Computed values

Compound  Method  Remark  ΔH$_{rxn}$(298 K) [eV]
Pt(CH$_{3}$)$_{2}$(CO)$_{2}$(g) + 1/2 CH$_{3}$OH(g) → Pt(s) + 5/2 CO(g) + 2 CH$_{4}$(g)  ωB97M-V with measured sublimation enthalpies  this method missed its lab check  -1.31
the reaction CuI(g) → Cu(s) + 1/2 I2(g)  ωB97M-V with measured sublimation enthalpies  this method missed its lab check  -1.33